Calculated properties

AlB3N4 (space group Pmm2) was studied in PBE+D3(BJ), where its electron effective mass equals 0.69 m_e.

TaV4Si3 (space group I4/mcm, No. 140) was studied in PET-OMAD-S (machine-learned potential) (remark: without LO-TO splitting), where its highest Γ-point phonon frequency equals 489 cm-1.

ordered In0.25Ga0.75Se0.625S0.375 (space group P3m1, No. 156) was studied in SevenNet-0+D3(BJ) (machine-learned potential), where its c44 equals 7.00 GPa and its Voigt-Reuss-Hill Poisson ratio ν_VRH equals 0.295.

Within MS2, Ga2CS (space group R3m, No. 160) (-2% uniaxial strain along [0001]) is found to have an electron effective mass of 0.32 m_e.